NiSO4 (Cmcm) was studied in r2SCAN+U, where its effective electron mass in the a direction equals 2.1 m₀ and its me* along c equals 16 m₀.
K2InPuCl6 (P2_1/c) was studied in r2SCAN+rVV10, where its electron effective mass along the b axis equals 16 m₀ and its effective electron mass in the a direction equals 20 m₀.
Rb3YAc2S6 (C2/m) was studied in r2SCAN+rVV10, where its electron effective mass along the b axis equals 0.55 m₀, its electron mass in a direction 14° away from the perpendicular to the b–c plane equals 0.58 m₀ and its effective mass of electrons at an angle of 14° to the crystallographic c axis equals 0.69 m₀.
AgTeO3 (P2_1/m) was studied in r2SCAN, where its conduction-band effective mass along the [10−1] axis equals 1.1 m₀, its electron effective mass at 15° from [101] equals 1.8 m₀ and its electron effective mass along the b axis equals 2.6 m₀.
Within r2SCAN, AgCuAl2O4 (P-6m2) is found to have an ab-plane effective electron mass of 1.5 m₀ and a me* along c of 0.47 m₀.
Within r2SCAN+rVV10, EuSnI4 (C2/m) is found to have an electron effective mass along the b axis of 0.23 m₀, an electron effective mass me* at 19° from a of 0.71 m₀ and an electron effective mass at 19° from the normal to the ab plane of 1.7 m₀.
Within r2SCAN+rVV10, Cs2RbPb2Cl7 (I4/mmm) is found to have an ab-plane effective electron mass of 0.29 m₀ and a me* along c of 6.4 m₀.
Within r2SCAN, CuSeO4 (Pnma) is found to have an electron effective mass along the b axis of 9.4 m₀, a me* along c of 11 m₀ and an effective electron mass in the a direction of 21 m₀.
Li2Sn3Br8 (C2/m) was studied in r2SCAN+rVV10, where its electron effective mass along the b axis equals 0.36 m₀, its effective mass of electrons at an angle of 4° to the crystallographic c axis equals 0.50 m₀ and its electron mass in a direction 4° away from the perpendicular to the b–c plane equals 2.0 m₀.
Within r2SCAN+rVV10, RbLiPb2Br6 (R3) is found to have an ab-plane effective electron mass of 0.95 m₀ and a me* along c of 0.60 m₀.
CoMn(PO4)2 (P1) was studied in r2SCAN+U, where its electron effective mass at 5° from [101] equals 3.3 m₀ and its electron effective mass at 6° from [10−1] equals 4.5 m₀.
K2ScGaBr6 (R-3) was studied in r2SCAN+rVV10, where its ab-plane effective electron mass equals 1.8 m₀ and its me* along c equals 2.1 m₀.
KFe3(SO4)2(OH)6 (R-3m) was studied in r2SCAN+U, where its ab-plane effective electron mass equals 3.3 m₀.
Cu4MnSi2S7 (C2) was studied in r2SCAN, where its effective mass of electrons at an angle of 4° to the crystallographic c axis equals 3.4 m₀, its electron mass in a direction 4° away from the perpendicular to the b–c plane equals 15 m₀ and its electron effective mass along the b axis equals 20 m₀.
Within r2SCAN, Nd2(HPO3)3·H2O (P2_1/c) is found to have an electron mass in a direction 24° away from the perpendicular to the b–c plane of 4.2 m₀, an electron effective mass along the b axis of 10 m₀ and an electron effective mass at 3° from [10−1] of 46 m₀.
Within r2SCAN+rVV10, Ba8Sb5I (I-4) is found to have an ab-plane effective electron mass of 1.2 m₀ and a me* along c of 0.32 m₀.
Ba6Te3Se2S (C2/m) was studied in r2SCAN+rVV10, where its electron effective mass along the b axis equals 0.40 m₀, its electron effective mass at 27° from the normal to the ab plane equals 0.41 m₀ and its electron effective mass at 5° from [10−1] equals 0.42 m₀.
Fr4Ca3Br10 (I4/mmm) was studied in r2SCAN+rVV10, where its ab-plane effective electron mass equals 0.36 m₀ and its me* along c equals 0.53 m₀.
Within r2SCAN, YCrSe3 (Pnma) is found to have an electron effective mass along the b axis of 0.75 m₀, an effective electron mass in the a direction of 0.90 m₀ and a me* along c of 3.1 m₀.
Within r2SCAN+rVV10, C3H9AlO9 (R-3) is found to have an ab-plane effective electron mass of 7.3 m₀ and a me* along c of 3.9 m₀.
RbNa2AgF8 (P-1) was studied in r2SCAN, where its conduction-band effective mass along the [110] axis equals 3.8 m₀.
Within r2SCAN+U, CsMn2P6O18 (P-1) is found to have a conduction-band effective mass along the [011] axis of 2.4 m₀.
Within r2SCAN, Li2ZnGeS4 (Pc) is found to have an electron effective mass perpendicular to the ab plane of 0.67 m₀, an effective electron mass in the a direction of 1.1 m₀ and an electron effective mass along the b axis of 2.8 m₀.
Within r2SCAN+U, CoTi(PO4)2 (P1) is found to have an electron effective mass at 7° from [111] of 14 m₀, an electron effective mass at 15° from [1−10] of 41 m₀ and an electron effective mass at 17° from [01−1] of 49 m₀.
K3PH6 (Cmc2_1) was studied in r2SCAN, where its me* along c equals 0.82 m₀, its electron effective mass along the b axis equals 1.2 m₀ and its effective electron mass in the a direction equals 1.5 m₀.
Within r2SCAN+rVV10, C8H4Cu3N7 (C2/c) is found to have an effective mass of electrons at an angle of 12° to the crystallographic c axis of 16 m₀, an electron effective mass along the b axis of 27 m₀ and an electron mass in a direction 12° away from the perpendicular to the b–c plane of 28 m₀.
KRaY(BO3)2 (R3m) was studied in r2SCAN, where its ab-plane effective electron mass equals 0.54 m₀ and its me* along c equals 0.38 m₀.
Ag2HgNpO6 (P-1) was studied in r2SCAN, where its electron effective mass at 8° from [1−1−1] equals 2.9 m₀, its electron effective mass at 12° from [1−11] equals 5.1 m₀ and its electron effective mass at 26° from [111] equals 19 m₀.
Na5Li3Br8 (R-3m) was studied in r2SCAN, where its ab-plane effective electron mass equals 0.35 m₀ and its me* along c equals 0.34 m₀.
Within r2SCAN, Na3SiO3(OH)·H2O (P2_1/c) is found to have an electron effective mass at 3° from [10−1] of 0.47 m₀ and an effective mass of electrons in the plane perpendicular to that direction of 0.49 m₀.
BaCu2SnSe3S (P1) was studied in r2SCAN+rVV10, where its effective mass of electrons at an angle of 2° to the crystallographic c axis equals 0.17 m₀, its electron effective mass at 19° from [11−1] equals 0.27 m₀ and its electron effective mass at 18° from [1−10] equals 0.53 m₀.
Al2GeTe4 (I-4) was studied in r2SCAN+rVV10, where its ab-plane effective electron mass equals 0.48 m₀ and its me* along c equals 3.8 m₀.